Hg3Zn2Se2Te3 in R3m
functional: PET-OMat-S (machine-learned potential)
lowest optical phonon at the zone centre (negative if imaginary): 16.79 cm⁻¹

Hf2Pt2Se7Te in P3m1, external pressure of 8 GPa
functional: vdW-DF3-opt1
lowest optical phonon at the zone centre (negative if imaginary): 34.46 cm⁻¹

SrCaN4 in C2
functional: MACE-MPA-0 (machine-learned potential)
lowest optical phonon at the zone centre (negative if imaginary): 65.38 cm⁻¹

Mg2Cd2Hg2TeS5 in C2, +1.5% axial strain in the [010] direction
functional: DFT (r2SCAN)
lowest optical phonon at the zone centre (negative if imaginary): 18.38 cm⁻¹